{"formula": "orthorhombic C1 Mo1 Sn1 Ta1", "sg": "Pmm2, orthorhombic", "xc": "PBE", "formation energy [eV/atom]": 0.86}
{"formula": "PrCo2Zn2", "sg": "Cmcm", "xc": "PBE", "formation energy [eV/atom]": -0.06}